DFT results

formula & symmetry & case & method & result \\
\hline
Sc$_4$AgAl$_{12}$ & Im$\bar{3}$m & - & DFT (r2SCAN) & imaginary dielectric function ε$_2$ (interband only) at 0.5 eV 87; imaginary dielectric function ε$_2$ (interband only) at 0.75 eV 48; imaginary dielectric function ε$_2$ (interband only) at 1 eV 41; imaginary dielectric function ε$_2$ (interband only) at 1.25 eV 34; imaginary dielectric function ε$_2$ (interband only) at 1.5 eV 36; imaginary dielectric function ε$_2$ (interband only) at 2 eV 31 \\
Ru$_3$B & Cmcm & - & DFT (r2SCAN) & ρλ product along the least favorable axis 13.1 ×10⁻¹⁶ Ω m² \\
C$_{11}$H$_{11}$N$_3$O$_4$ & P$\bar{1}$ & - & r2SCAN+rVV10 & single-crystal elastic constant C44 15.1 GPa; single-crystal elastic constant C55 2.4 GPa; single-crystal elastic constant C66 6.4 GPa; single-crystal elastic constant C14 0.0 GPa; single-crystal elastic constant C15 -0.8 GPa; single-crystal elastic constant C16 0.0 GPa \\
NaSm(SeO$_3$)(SeO$_4$) & P2$_1$/c & - & DFT (r2SCAN) & ΔE(VB1–VB2) 0.06 eV \\
Rb$_2$PuBr$_4$Cl$_2$ & C2/m & - & r2SCAN+U & normalized first moment of the occupied Br 4p projected density of states about the VBM -1.04 eV; occupation n_3p per Cl atom 5.4; normalized first moment of the occupied Cl 3p projected density of states about the VBM -1.58 eV \\
BaSrLa$_2$Se$_4$ & P2/m & - & r2SCAN+rVV10 & L* value 37; CIELAB a* 12; CIELAB b* (+ yellow, − blue) -1; chroma (C*$_{ab}$) 12 \\
GeCPH$_6$Cl$_3$ & P1 & - & r2SCAN+rVV10 & cell volume per atom 14.9 Å3/atom \\
Y3Zr3NbN8 & R-3m & - & DFT (r2SCAN) & bulk modulus 201 GPa \\
Cu2MnI4 & P-42m & - & r2SCAN+U+rVV10 & abs(C$_Q$) for Mn 0.249 MHz; Mn NQR frequency ν$_{NQR}$ (highest line) 0.075 MHz; I-site V$_{zz}$ -22.6 ×10²¹ V/m²; I-site field-gradient asymmetry parameter 0.10; abs(C$_Q$) for I 376 MHz; I NQR frequency ν$_{NQR}$ (highest line) 113 MHz \\
Ni8RuPt2 & P-1 & - & r2SCAN + SOC & MAE/V 0.50 MJ/m³; anisotropy energy E$_{ani}$ 0.045 meV per magnetic atom; magnetocrystalline anisotropy field μ₀H_A 1.6 T; magnetic hardness parameter 1.02; BH_max limit 118 kJ/m³; spin part of the magnetisation 0.77 T \\
BaSrGeO4 & P21/m & - & r2SCAN + SOC & valence-band spin splitting Δ$_v$ 0.00 meV; VB spin-splitting coefficient α 0.00 eV Å; energy separation of the spin-split conduction bands 0.00 meV; linear spin-splitting coefficient of the conduction band 0.00 eV Å \\
Zr$_3$Te & P4/mmm & - & DFT (r2SCAN) & imaginary dielectric function ε$_2$ (interband only) at 0.5 eV 36; imaginary dielectric function ε$_2$ (interband only) at 0.75 eV 36; imaginary dielectric function ε$_2$ (interband only) at 1 eV 34; imaginary dielectric function ε$_2$ (interband only) at 1.25 eV 30; imaginary dielectric function ε$_2$ (interband only) at 1.5 eV 24; imaginary dielectric function ε$_2$ (interband only) at 2 eV 20 \\
LaAg$_4$ & I4/mmm & - & DFT (r2SCAN) & single-crystal elastic constant C11 111 GPa; single-crystal elastic constant C12 70.7 GPa; single-crystal elastic constant C13 55.1 GPa; single-crystal elastic constant C33 109 GPa; single-crystal elastic constant C44 8.8 GPa; single-crystal elastic constant C66 18.9 GPa \\
La$_2$Cu$_3$AlGe$_4$ & P$\bar{4}$m2 & - & DFT (r2SCAN) & average imaginary part of the interband relative permittivity (800–2500 nm) 31 \\
Mg$_2$Pt$_4$Cu$_3$ & C2/m & - & DFT (r2SCAN) & Fermi-level DOS including spin-orbit effects 0.32 per eV per atom; SOC-corrected cohesive energy 4.40 eV atom⁻¹ \\
CoSe2 & P-3m1 & - & r2SCAN+rVV10 & Co-site V$_{zz}$ 1.59 ×10²¹ V/m²; Co-site field-gradient asymmetry parameter 0.00; abs(C$_Q$) for Co 16.2 MHz; Co NQR frequency ν$_{NQR}$ (highest line) 3.46 MHz; Se-site V$_{zz}$ -0.27 ×10²¹ V/m²; Se-site field-gradient asymmetry parameter 0.00 \\
HgIn$_4$Br$_4$ & C2/m & - & r2SCAN + SOC & valence-band spin splitting Δ$_v$ 0.00 meV; VB spin-splitting coefficient α 0.00 eV Å; energy separation of the spin-split conduction bands 0.00 meV; linear spin-splitting coefficient of the conduction band 0.00 eV Å \\
SrRu$_2$C$_2$ & Fddd & - & DFT (r2SCAN) & cell volume per atom 14.1 Å3/atom \\
RaInIO$_6$ & P312 & - & DFT (r2SCAN) & energy above the hull (EAH) 0.0 meV atom⁻¹; cohesive energy (E$_{coh}$) 3.96 eV atom⁻¹; mass density 6.19 g/cc; DFT+SOC formation energy -1.483 eV atom⁻¹ \\
EuSn$_5$I$_{12}$ & C2/m & - & r2SCAN+rVV10 & calculated band gap 0.55 eV \\
FeTi(PO$_4$)$_2$ & P1 & - & r2SCAN+U & average volume of iron atoms by Bader partitioning 10.4 Å3; average volume of titanium atoms by Bader partitioning 6.8 Å3; average volume of phosphorus atoms by Bader partitioning 2.8 Å3; average volume of oxygen atoms by Bader partitioning 15.3 Å3 \\
BaSn$_2$O$_3$ & C2/c & 119Sn Mössbauer effect & DFT (r2SCAN) & tin isomer shift referenced to SnO$_2$ or CaSnO$_3$ 2.26 mm/s; quadrupole splitting (QS) at the Sn site 2.18 mm/s; Sn-site V$_{zz}$ -25.5 ×10²¹ V/m²; Sn-site field-gradient asymmetry parameter 0.43 \\
RbLiNpS$_3$ & Cmcm & - & r2SCAN+rVV10 & hole effective mass along the a axis 2.0 m_0; effective mass of holes in the c direction 7.8 m_0 \\
NaPb$_2$LaCl$_8$ & P2/m & - & r2SCAN+rVV10 & calculated E$_g$^dir (with SOC) 3.33 eV \\